{"formula": "the transition state of the gas-phase ligand exchange BBr3 + SiCl4 → BBr2Cl + SiBrCl3", "case": "singlet path", "xc": "ωB97X-D3(BJ)", "interatomic distance R(Si-Br) of the incipient bond [Å]": 2.49, "Mayer bond index for the forming Si-Br bond": 0.69}